Calculated properties

* CaNi2Ga [C2/m], Ti substituting for Ca (20-fold site), 1 in 9: DFT-PBEsol energy of substitution 1.2 eV
* NbVCo2 intermetallic [P4/mmm], Fe-for-Co substitution (Fe_Co), 1 of 16 replaced: DFT-PBEsol (remark: doubtful) cell parameter a 2.775 Å, lattice parameter c 6.511 Å, mean distance between the dopant and its 4 nearest neighbours 2.347 Å, volume change per atom -0.032 %